Computed values

Compound; System; Functional; Remark; Result
cleavage of hydrogen from surface-bound CNH, with CN and H both staying adsorbed, on Mo3Si(110) terminated by silicon; -; rev-vdW-DF2; -; "r(N···H) of the scissile bond in the transition structure 1.40 angstrom; abs(ν_imag) at the TS, rigid slab 955 cm^-1; q_Bader(ads) at the TS -1.09 e; ZPE correction to the forward barrier -0.13 eV"
elementary step HN(CH3)2* → N(CH3)2* + H* at the Co/Si-terminated (100) surface of CoSi; -; rev-vdW-DF2; -; "r(N···H) of the scissile bond in the transition structure 1.38 angstrom; abs(ν_imag) at the TS, rigid slab 1005 cm^-1; q_Bader(ads) at the TS -0.32 e; ZPE correction to the forward barrier -0.19 eV"
decomposition of surface-bound NH3 to surface-bound NH2 and H on Mo(110) with 2.7 coadsorbed CH2CHCH2 per nm²; surface cell area 1.12 nm²; rev-vdW-DF2; the barrier may be too high, as the path starts above the reactants' lowest state; "r(N···H) of the scissile bond in the transition structure 1.36 angstrom; abs(ν_imag) at the TS, rigid slab 1259 cm^-1; q_Bader(ads) at the TS -0.32 e; ZPE correction to the forward barrier -0.17 eV"
elementary step NH3* + O* → NH2* + OH* on Al/Sc-terminated Al3Sc(111); -; rev-vdW-DF2; -; "r(N···H) of the scissile bond in the transition structure 1.43 angstrom; forming H-O bond distance at the TS 1.15 angstrom; abs(ν_imag) at the TS, rigid slab 873 cm^-1; q_Bader(ads) at the TS -1.76 e; ZPE correction to the forward barrier -0.13 eV"
surface reaction NH2NH_ads → NHNH_ads + H_ads on single-crystal Rh(211); -; rev-vdW-DF2; -; "r(N···H) of the scissile bond in the transition structure 1.51 angstrom; abs(ν_imag) at the TS, rigid slab 1212 cm^-1; q_Bader(ads) at the TS -0.33 e; ZPE correction to the forward barrier -0.24 eV"
surface reaction Ti(NH3)Cl3(ads) → Ti(HCl)(NH2)Cl2(ads) on TiN(100) with N/Ti termination; -; rev-vdW-DF2; further bonds break past the saddle; "r(N···H) of the scissile bond in the transition structure 1.61 angstrom; forming Cl-H bond distance at the TS 1.41 angstrom; abs(ν_imag) at the TS, rigid slab 141 cm^-1; q_Bader(ads) at the TS -0.35 e; ZPE correction to the forward barrier -0.17 eV"
dissociation of adsorbed N2H4 to adsorbed NH2NH and H on Ru(0001) with 2.5 preadsorbed acetylacetonate ligands per nm²; 1.59 nm² cell, acac: acetylacetonate; rev-vdW-DF2; the barrier may be too high, as the path starts above the reactants' lowest state; "r(N···H) of the scissile bond in the transition structure 1.41 angstrom; abs(ν_imag) at the TS, rigid slab 1305 cm^-1; q_Bader(ads) at the TS -0.04 e; ZPE correction to the forward barrier -0.27 eV"
CHNH2* → CHNH* + H* step on the Si-terminated IrSi(011) slab (axes b < a < c); -; rev-vdW-DF2; -; "r(N···H) of the scissile bond in the transition structure 1.36 angstrom; abs(ν_imag) at the TS, rigid slab 1328 cm^-1; q_Bader(ads) at the TS -1.08 e; ZPE correction to the forward barrier -0.19 eV"
reaction CH2NH* → CH2N* + H* on Si-terminated ZrSi2(021) (axes c < a < b); -; rev-vdW-DF2; -; "r(N···H) of the scissile bond in the transition structure 1.35 angstrom; abs(ν_imag) at the TS, rigid slab 1320 cm^-1; q_Bader(ads) at the TS -1.33 e; ZPE correction to the forward barrier -0.20 eV"
(CH3)3CNH2* → (CH3)3CNH* + H* on the Si-terminated tetragonal MoSi2(112) surface; -; rev-vdW-DF2; -; "r(N···H) of the scissile bond in the transition structure 1.54 angstrom; abs(ν_imag) at the TS, rigid slab 1047 cm^-1; q_Bader(ads) at the TS -0.65 e; ZPE correction to the forward barrier -0.22 eV"
the reaction NH3* + Cl* → NH2* + HCl* on Al-terminated Al3Ta(110); -; rev-vdW-DF2; -; "r(N···H) of the scissile bond in the transition structure 1.77 angstrom; forming H-Cl bond distance at the TS 1.38 angstrom; abs(ν_imag) at the TS, rigid slab 245 cm^-1; q_Bader(ads) at the TS -0.88 e; ZPE correction to the forward barrier -0.14 eV"
rearrangement of adsorbed Ta(CH3O)2(NH3) to adsorbed Ta(CH3OH)(CH3O)(NH2) on the N-terminated (10-11) surface of ε-TaN; -; rev-vdW-DF2; -; "r(N···H) of the scissile bond in the transition structure 1.42 angstrom; forming O-H bond distance at the TS 1.14 angstrom; abs(ν_imag) at the TS, rigid slab 872 cm^-1; q_Bader(ads) at the TS 0.61 e; ZPE correction to the forward barrier -0.14 eV"